- AgAu2In2Pd5 in Pm: GGA-PBEsol mean distance from Ag to its 12 nearest neighbours 2.877 Å, mean distance from Pd to its 12 nearest neighbours 2.858 Å
- Mg3Ag in Immm: GGA-PBE mean distance from Ag to its 12 nearest neighbours 3.106 Å
- Ag5Zn3 in Amm2: r²SCAN mean distance from Ag to its 12 nearest neighbours 2.835 Å
- Ag2Au in C2/c: r²SCAN mean distance from Ag to its 12 nearest neighbours 2.906 Å
- AgHg5ScZr in Amm2: r²SCAN mean distance from Ag to its 12 nearest neighbours 3.080 Å
- AgAuIn2Sn in Amm2: GGA-PBEsol mean distance from Ag to its 12 nearest neighbours 3.108 Å
- Ag5Au2In2Pd in Pm: GGA-PBEsol mean distance from Ag to its 12 nearest neighbours 2.918 Å, mean distance from Pd to its 12 nearest neighbours 2.893 Å